bixbyite In₂O₃, migration of the Co interstitial, +2 charge state, unpaired electrons: 3
functional: RPA+ on HSE06's orbitals
remark: this method missed its lab check
migration barrier (in all three dimensions): 0.90 eV

BaMgTe₂O₇ (Ama2), (0 1 0) surface plane, Ba-terminated, with 2 O beneath, from the bulk band edges
functional: r2SCAN
electron affinity: 2.47 eV

Zn₂Mo₃O₈ (zinc molybdenum oxide) (P6₃mc), (101̄0) surface plane, terminated by 2 O, with Zn₂O₂ beneath, from the bulk band edges
functional: HSE06
electron affinity: 4.08 eV
observed: Zn2Mo3O8 (P63mc): electron affinity = 4.4 eV (polycrystalline film, from UPS valence band edge and optical gap)

CrTi₃S₈ (chromium titanium sulfide) (R3̄m)
functional: r²SCAN+rVV10
layer net moment: 2.36 μB per formula unit
layer thickness between outermost nuclei: 2.88 Å
layer strain when freed: -0.2 %
layer spacing in the crystal: 5.92 Å
shortest contact between layers: 3.63 Å